DFT results

With GGA-PBEsol, we obtain for orthorhombic BaGa2Al4 [Cmmm] an average DOS within approximately ±0.2 eV of the Fermi level of 0.326 states/eV per atom.
Calculations on tetragonal MoRh [P4/mmm] with vdW-DF2 yield an average DOS within approximately ±0.2 eV of the Fermi level of 0.634 states/eV per atom and a ⟨v_F⟩ of 6.289 10⁵ m/s.
Calculations on tetragonal YRhAu2 [I4/mmm] with rev-vdW-DF2 yield an average DOS within approximately ±0.2 eV of the Fermi level of 0.320 states/eV per atom and a ⟨v_F⟩ of 4.819 10⁵ m/s.
With r²SCAN, we obtain for TiAl3-type Pd3In [I4/mmm] (+2.25% uniaxial strain along [110], other dimensions held) an average DOS within approximately ±0.2 eV of the Fermi level of 0.365 states/eV per atom, a ⟨v_F⟩ of 7.185 10⁵ m/s, a strain energy per atom of 5.155 meV atom⁻¹ and a uniaxial tensile stress (negative in compression) of 4.420 GPa.